Calculated properties

r²SCAN + spin-orbit coupling predicts that NaCs₃Si₄ [No. 63] has a VB spin splitting of 0.00 meV, a k-linear spin-splitting coefficient of the valence band of 0.00 eV Å, a spin-splitting energy ΔE (CB) of 0.00 meV and a linear spin-splitting coefficient of the conduction band of 0.00 eV Å.
r²SCAN + spin-orbit coupling gives Ag5(BF4)F4 [I-4] a VB spin splitting of 80 meV, a k-linear spin-splitting coefficient of the valence band of 0.26 eV Å and a spin-splitting energy ΔE (CB) of 0.00 meV.
r²SCAN + spin-orbit coupling gives Ga₂InNaBr₈ [No. 147] a VB spin splitting of 0.00 meV, a k-linear spin-splitting coefficient of the valence band of 0.00 eV Å, a spin-splitting energy ΔE (CB) of 0.00 meV and a linear spin-splitting coefficient of the conduction band of 0.00 eV Å.
r²SCAN + spin-orbit coupling predicts that C₈H₁₁FN₆O₇ [No. 9] has a VB spin splitting of 0.00 meV and a spin-splitting energy ΔE (CB) of 0.00 meV.